At the r2SCAN on r2SCAN+rVV10 geometries level, a surface Rh atom (bonded to 9 Rh, and to O of the adsorbate; 0.1 Å above the adsorbate-free surface's top heavy atom; one of 3 alike) beside intact adsorbed Si(OEt)4 on clean Rh(111) (θ = 1.01 nm⁻²) shows a Bader charge of Rh (ground state) of 0.06 e and a Bader charge of Rh (with the core hole, counting its charge) of -0.06 e.